alpha-Al2O3 (R-3c), Cl on O's site next to interstitial H, charge 0, C1 symmetry; RPBE at r2SCAN's lattice; bond length H-Al (the shortest at the defect, 80-site cell, one k-point) 1.563 Å